HSE run on LuHfTaO₆ (space group P2₁/c, No. 14) finished: formation enthalpy = -3.42 eV per atom
r²SCAN run on Fe4Pt3Ga (space group I4/mmm) finished: formation enthalpy = -0.33 eV per atom
r²SCAN run on In₂VO₄(AsO₄) (space group Pmmn, No. 59) finished: formation enthalpy = -1.94 eV per atom
r2SCAN+rVV10 run on Mg₄HfTi₃N₈ (space group P2/m, No. 10) finished: formation enthalpy = -1.64 eV per atom
vdW-DF-cx run on RbTlPdI₄ (space group P4/mmm, No. 123) finished: formation enthalpy = -0.67 eV per atom
r2SCAN+rVV10 run on Mo3Ir3Ga (space group P63/m) finished: formation enthalpy = -0.21 eV per atom
r2SCAN+D4 run on Sb₃AsTe₂ (space group P3̄m1, No. 164) finished: formation enthalpy = -0.03 eV per atom
r2SCAN+rVV10 run on MgZnTe₂ (space group R3m, No. 160) finished: formation enthalpy = -0.76 eV per atom
r²SCAN run on Pd3Te4 (space group C2/m) finished: formation enthalpy = -0.34 eV per atom
r²SCAN run on Zr₂In (space group P6₃/mmc, No. 194) finished: formation enthalpy = -0.34 eV per atom
HSE run on GaCr₃O₆ (space group I4₁/amd, No. 141) finished: formation enthalpy = -2.23 eV per atom
r²SCAN run on MgHf₂ZnAl₈ (space group Pmm2, No. 25) finished: formation enthalpy = -0.26 eV per atom
r²SCAN run on CuCoS₂ (space group I4̄2d, No. 122) finished: formation enthalpy = -0.40 eV per atom
r²SCAN run on Cu₂Si₂As₂SeS (space group Pm, No. 6) finished: formation enthalpy = -0.30 eV per atom
r²SCAN run on Y₂Po₂O₇ (space group Fd3̄m, No. 227) finished: formation enthalpy = -2.27 eV per atom
r²SCAN run on Heusler Pd2TiAl (space group Fm-3m) finished: formation enthalpy = -0.77 eV per atom
r2SCAN+rVV10 run on Ba₅Zn₃O (space group P4/mmm, No. 123) finished: formation enthalpy = -0.69 eV per atom
r²SCAN run on Na₃CuNb₂Sb₂O₁₂ (space group R3̄, No. 148) finished: formation enthalpy = -2.08 eV per atom
r²SCAN run on Cs₂LiLuCl₆ (space group Fm3̄m, No. 225) finished: formation enthalpy = -2.44 eV per atom
r²SCAN run on La₂Ag₂Bi₂Ta₃Sb₃O₂₂ (space group P23, No. 195) finished: formation enthalpy = -2.23 eV per atom
r²SCAN run on YIr₃B (space group Pm3̄m, No. 221) finished: formation enthalpy = -0.69 eV per atom
HSE run on PdHf₃V₈O₂₄ (space group P1̄, No. 2) finished: formation enthalpy = -2.67 eV per atom
r²SCAN run on TiV₂O₄ (space group Fd3̄m, No. 227) finished: formation enthalpy = -2.77 eV per atom
r²SCAN run on LiHfPtAl (space group F-43m) finished: formation enthalpy = -0.95 eV per atom